Simulation summary

TM run on BF₂ (P2₁/c, monoclinic) finished: calculated energy band gap = 5.13 eV
PBEsol+DMFT run on Ba3CoC4 (C2/m) finished: maximum PM-phase persistent d-shell moment = 0.551 μ_B, largest instantaneous d-electron local moment = 1.382 μ_B, effective mass enhancement = 1.745
PET-OMat-S+D3(BJ) (machine-learned potential) run on Rb₄AgI₅ (Immm, orthorhombic) finished: formation enthalpy = -1.43 eV/atom
r2SCAN run on CrPt₆Au (P4/mmm, tetragonal), ISPIN = 1 finished: unit cell dimension a = 3.906 Å, unit-cell edge length c = 7.907 Å, density = 19.54 g/cc, average nearest-neighbour interatomic distance = 2.711 Å
PBEsol run on Hg₃Al₂Se₆ (R3, rhombohedral) finished: hole effective mass (harmonic mean over directions) = 0.288 m0
HSEsol run on UGe₂ (Cmmm, orthorhombic), +4.5% biaxial strain parallel to (100) finished: calculated energy band gap = 0.00 eV; vs measured: unstrained UGe2 (orthorhombic, Cmmm): band gap 0 eV (a metal, no gap)
r2SCAN run on Ni₃Au₂AgGa₂ (Amm2, orthorhombic) finished: formation enthalpy = -0.03 eV/atom
TPSS run on ordered Ta₀.₂₅Nb₀.₇₅As₀.₂₅P₀.₇₅ (Cm, monoclinic), -4.5% biaxial strain in (001), no Poisson relaxation finished: DOS near E_F (about ±0.2 eV) = 0.127 states/eV per atom
LDA (VWN) run on MnAu₆Ag₂ (C2/m, monoclinic), +2.4% biaxial strain parallel to (100) finished: DOS near E_F (about ±0.2 eV) = 0.331 states/eV per atom, spin polarization near the Fermi level = -8.80 %, largest atomic spin magnetic moment = 4.029 μ_B
rev-vdW-DF2 run on V3Te2Se4 (Cm) finished: DOS near E_F (about ±0.2 eV) = 0.545 states/eV per atom
GLLB-SC run on 2H-GaP, external pressure of 4 GPa finished: hole effective mass (harmonic mean over directions) = 0.317 m0; vs measured: GaP (F-43m) at ambient pressure: hole mass 0.5 m_e (298 K)
CHGNet 0.3.0 (machine-learned potential) run on B₂Al₅P₇ (R3m, rhombohedral), external pressure of 6 GPa (remark: doubtful: it relaxed to a cell whose proportions differ from the given one's by over 8%) finished: atomic volume = 16.6 Å^3/atom